First-principles data

reaction HfCp2Cl2(g) + SiCl4(g) + 8 H2(g) → HfSi(s) + 5 C2H4(g) + 6 HCl(g) by RPBE//rev-vdW-DF2 (remark: this method missed its lab check, putting depositions too far uphill) => ΔE_elec of reaction 4.84 eV, reaction free energy at 200 °C with each gas at 1 bar 3.76 eV, reaction free energy at 300 °C with each gas at 1 bar 3.40 eV, reaction free energy at 400 °C with each gas at 1 bar 3.06 eV
the reaction Cu(hfac)(cod)(g) + 13/2 H2O2(g) → Cu(s) + cyclo[CH2CHCHCH2CHCHCHCH](g) + 5 CO2(g) + 5 H2O(g) + 6 HF(g), cod: 1,5-cyclooctadiene, hfac: hexafluoroacetylacetonate by rev-vdW-DF2 (remark: this method missed its lab check, putting depositions too far uphill) => ΔE_elec of reaction -20.94 eV, reaction free energy at 200 °C with each gas at 1 bar -27.91 eV, reaction free energy at 300 °C with each gas at 1 bar -29.26 eV, reaction free energy at 400 °C with each gas at 1 bar -30.60 eV
reaction W((CH3)3CN)2(N(CH3)2)2(g) + 4 N2H4(g) → W(s) + 12 HCN(g) + 17 H2(g) by r2SCAN+rVV10//rev-vdW-DF2 (remark: this method missed its lab check, putting depositions too far uphill) => ΔE_elec of reaction 23.23 eV, reaction free energy at 200 °C with each gas at 1 bar 2.94 eV, reaction free energy at 300 °C with each gas at 1 bar -0.35 eV, reaction free energy at 400 °C with each gas at 1 bar -3.68 eV
reaction Ir(hfac)(CO)2(g) + 3 CH3OH(g) → Ir(s) + 3/2 C2H2(g) + 7 CO(g) + 2 H2(g) + 6 HF(g), hfac: hexafluoroacetylacetonate by optB88-vdW//rev-vdW-DF2 (remark: this method missed its lab check, putting depositions too far uphill) => ΔE_elec of reaction 8.01 eV, reaction free energy at 200 °C with each gas at 1 bar -2.05 eV, reaction free energy at 300 °C with each gas at 1 bar -3.88 eV, reaction free energy at 400 °C with each gas at 1 bar -5.72 eV
reaction Ni(iPr-dad)2(g) + 1/2 CH3OH(g) + 12 O2(g) → Ni(s) + 12 CO2(g) + 4 HCN(g) + 1/2 CO(g) + 15 H2(g), iPr-dad: 1,4-diisopropyl-1,4-diazabutadiene by RPBE//rev-vdW-DF2 (remark: this method missed its lab check, putting depositions too far uphill) => ΔE_elec of reaction -38.41 eV, reaction free energy at 200 °C with each gas at 1 bar -52.60 eV, reaction free energy at 300 °C with each gas at 1 bar -54.94 eV, reaction free energy at 400 °C with each gas at 1 bar -57.31 eV
the reaction TiCpCl3(g) + 7/4 Si2H6(g) → TiSi2(s) + CpH(g) + 3/2 SiCl2(g) + 19/4 H2(g) by rev-vdW-DF2 (remark: this method missed its lab check, putting depositions too far uphill) => ΔE_elec of reaction 2.29 eV, reaction free energy at 200 °C with each gas at 1 bar -0.44 eV, reaction free energy at 300 °C with each gas at 1 bar -0.95 eV, reaction free energy at 400 °C with each gas at 1 bar -1.47 eV
the reaction Mo(CH2CHCH2)Cp(CO)2(g) + 1/5 NH3(g) → Mo(s) + 13/5 CH2CCH2(g) + 1/5 HCN(g) + 2 CO(g) by r2SCAN+rVV10//rev-vdW-DF2 (remark: this method missed its lab check, putting depositions too far uphill) => ΔE_elec of reaction 6.28 eV, reaction free energy at 200 °C with each gas at 1 bar 3.02 eV, reaction free energy at 300 °C with each gas at 1 bar 2.42 eV, reaction free energy at 400 °C with each gas at 1 bar 1.83 eV
the reaction PtF6(g) + 3 N2H4(g) → Pt(s) + 3 NHNH(g) + 6 HF(g) by optB88-vdW//rev-vdW-DF2 (remark: this method missed its lab check, putting depositions too far uphill) => ΔE_elec of reaction -4.39 eV, reaction free energy at 200 °C with each gas at 1 bar -8.21 eV, reaction free energy at 300 °C with each gas at 1 bar -8.91 eV, reaction free energy at 400 °C with each gas at 1 bar -9.61 eV